We ran r2SCAN with HSE06 band edges on a sulfur-on-zinc antisite (S_Zn) in ordered Mg₀.₇₅Zn₀.₂₅S (space group P4̄3m) and found that its emission width at 300 K (hole capture at charge -1) is 0.55 eV.
We ran r2SCAN with HSE06 band edges on fluorine on the oxygen site (F_O) in In2 Mo1 O6 (space group P4₂/mnm) (site 4f at 0.28 0.28 0) (remark: further charges may be stable; Its formation energy is below zero at every Fermi level, so either the crystal takes up this defect in bulk, or a competing phase that would limit it isn't listed) and found that its emission width at 300 K (hole capture at charge 0) is 0.54 eV.
When carbon on the antimony site (C_Sb) in K1 Sb1 (space group P2₁/c) (site 4e at 0.32 0.6 0.29) is calculated with r2SCAN+rVV10 with HSE06 band edges, the emission width at 300 K (hole capture at charge -1) is 0.30 eV.
We ran r2SCAN with HSE06 band edges on beryllium on the boron site (Be_B) in B6 Ca1 O18 Sr6 Zr1 (space group R3̄) and found that its emission width at 300 K (electron capture at charge 0) is 0.80 eV.
When V on Mg's site in Mg2Si2AsP3 (space group C2) is calculated with r2SCAN with HSE06 band edges, the emission width at 300 K (hole capture at charge 0) is 0.28 eV.
When an aluminum-on-scandium antisite (Al_Sc) in Al1 La2 O6 Sc1 (space group P2₁/c) is calculated with r2SCAN with HSE06 band edges, the emission width at 300 K (electron capture at charge +1) is 0.60 eV.
We ran r2SCAN with HSE06 band edges on a tellurium interstitial (Teᵢ) in O9 Te2 V2 (space group P2₁/c) and found that its emission width at 300 K (hole capture at charge +3) is 0.52 eV.
We ran r2SCAN+rVV10 with HSE06 band edges on carbon on the nitrogen site (C_N) in beta-zirconium nitride bromide (remark: further charges may be stable) and found that its emission width at 300 K (electron capture at charge 0) is 0.44 eV.
When fluorine on the sulfur site (F_S) in Ga1 La1 O1 S2 (space group Pbcm) (site 4d at 0.34 0.51 0.25) is calculated with r2SCAN with HSE06 band edges, the emission width at 300 K (hole capture at charge -1) is 0.56 eV.
When Cl on F's site in hexagonal RbMgF3 (space group P63/mmc) (site 6h at 0.52 0.04 0.25) is calculated with r2SCAN with HSE06 band edges, the emission width at 300 K (electron capture at charge +1) is 0.74 eV.
We ran HSE06 on Sb on Ga's site in wurtzite GaN (space group P63mc) (remark: further charges may be stable) and found that its emission width at 300 K (hole capture at charge +1) is 0.60 eV.
When lithium on the zinc site (Li_Zn) in zinc cyanamide (ZnCN₂) (space group I4̄2d) is calculated with r2SCAN with HSE06 band edges (remark: further charges may be stable), the emission width at 300 K (electron capture at charge 0) is 0.55 eV.
When Br on Se's site in 2H-MoSe2 (space group P63/mmc) is calculated with r2SCAN+rVV10 with HSE06 band edges, the emission width at 300 K (hole capture at charge 0) is 0.18 eV.
When lanthanum on the titanium site (La_Ti) in rhombohedral BTO is calculated with DD-RSH-CAM (remark: further charges may be stable), the emission width at 300 K (electron capture at charge 0) is 0.71 eV.
We ran r2SCAN with HSE06 band edges on nitrogen on the sulfur site (N_S) in ordered MgSe₀.₂S₀.₈ (space group I4/mmm) (site 4e at 0 0 0.3) and found that its emission width at 300 K (electron capture at charge 0) is 0.61 eV.
We ran r2SCAN with HSE06 band edges on Cl on O's site in Bi2Al4O9 (space group Pbam) (site 2d at 0 0.5 0.5) (remark: further charges may be stable) and found that its emission width at 300 K (hole capture at charge 0) is 0.59 eV.